DFT results

Formula, Case, Functional, Remark, Lattice thermal conductivity at 300 K with defect scattering from the mass difference only [W/(m·K)]
3C-silicon carbide, "Nb substitutional on Si (Nb_Si), charge +1, no free-carrier scattering, 1e20 defects/cm³", HSE06 (partly with r2SCAN force constants) + T-matrix and Boltzmann transport, "the same calculation in r2SCAN missed its lab check on dopants that give free carriers; may not be converged in the phonon mesh; from a small supercell, whose images affect the defect strongly", 241